DFT results

At the r2SCAN level, Ag7Cu in C2/m, #12 shows a shortest interatomic distance involving Ag of 2.713 Å.
At the HSE06 level, KAgO2 in C2/c, #15 shows a shortest interatomic distance involving Ag of 1.988 Å.